Computed values

[DFT (r2SCAN)] Ge₄S₂SeTe (Pm), Pm ordered phase, 44% dissimilar pairs (remark: doubtful: it includes the strain energy of another functional's geometry): relative energy vs. the Pm ordering with 22% heteroatomic pairs = 14.05 meV atom⁻¹
[PBE+D2] Ge₄SSe₂Te (Cm) (remark: doubtful: it includes the strain energy of another functional's geometry): relative energy vs. the Pm ordering with 22% heteroatomic pairs = -0.235 meV atom⁻¹